Simulation summary

Compound; Space group; Case; Method; Result
Hf2Mn3Ir; R-3m, rhombohedral; -; r2SCAN meta-GGA; theoretical bandgap energy 0.00 eV
CoTcO4Cl; P-1; -; r²SCAN+U+rVV10; magnetic polarization J 0.33 T
KTaCl6; C2/c, monoclinic; -; r²SCAN+rVV10; mean atomic volume 25.9 Å³ per atom
Ti4PdPt; P4/mmm, tetragonal; -; r2SCAN meta-GGA; "imaginary part of the interband dielectric function at 3 eV 12; imaginary part of the interband dielectric function at 5 eV 11"
SrPt5Ge2; Immm, orthorhombic; -; r2SCAN meta-GGA; bulk elastic modulus 159 GPa
Na3Sc3SnSe8; R-3m, rhombohedral; Mössbauer hyperfine parameters of 119Sn; r²SCAN+rVV10; "tin isomer shift referenced to SnO2 or CaSnO3 1.34 mm/s; QS(Sn) 0.18 mm/s; Vzz at the Sn nucleus -2.16 ×10²¹ V/m²; EFG asymmetry (Sn) 0.00"
CsRbHfCl6; P-31c, trigonal; -; r²SCAN+rVV10 shifted to the HSE06 gap; "refractive index for 589 nm light polarised normal to the c axis 1.68; index of refraction along c at a wavelength of 589 nm 1.66"
Pd2Ag3Au; Cmmm; -; r2SCAN meta-GGA; Fermi-level density of states 0.30 per eV per atom
KCaTaS4; P2_1/m, monoclinic; -; r²SCAN+rVV10; "energy above hull (E_hull) 36 meV/atom; crystal binding energy relative to isolated atoms 5.01 eV atom⁻¹; crystallographic density Dx 3.44 g/cc; E_form (SOC) -1.616 eV atom⁻¹"
Rh6IrZn; C2/m, monoclinic; -; r2SCAN meta-GGA; "imaginary part of the interband dielectric function at 3 eV 16; imaginary part of the interband dielectric function at 5 eV 4.8"
Sr2CuAsP; Pmmn, orthorhombic; -; r²SCAN+rVV10; "number of electrons in occupied 3d states per Cu atom 9.7; DOS-weighted average of E − EF over occupied Cu 3d states -2.98 eV; number of electrons in occupied 4s states per As atom 1.8; DOS-weighted average of E − EF over occupied As 4s states -9.95 eV; number of electrons in occupied 4p states per As atom 4.6; DOS-weighted average of E − EF over occupied As 4p states -1.64 eV"
La4Bi2AsN2; C2/m, monoclinic; -; r²SCAN+rVV10; "11 component of the elastic stiffness tensor in Voigt notation 62.0 GPa; 12 component of the elastic stiffness tensor in Voigt notation 21.7 GPa; 13 component of the elastic stiffness tensor in Voigt notation 17.9 GPa; 22 component of the elastic stiffness tensor in Voigt notation 78.2 GPa; 23 component of the elastic stiffness tensor in Voigt notation 44.6 GPa; 33 component of the elastic stiffness tensor in Voigt notation 59.9 GPa"